Calculated properties

Calculations on the band of the Si-O stretch of OH bonded to Si (mixed with the bend of OH bonded to Si; motion of the slab's own bonds; 4 modes per cell) at the reacting site before the step O-H* + Hf(MeCp)2Me(OMe) → O-Hf(MeCp)2(OMe)* + CH4 on Q³ α-cristobalite SiO2(101) surface (4.9 SiOH nm⁻²) (simulation cell of 1.6 nm²) with DFT (PBEsol) (remark: not checked against measurements; rough, from few k-points) yield a total in-plane IR intensity per cell (both components added) of 610 km/mol.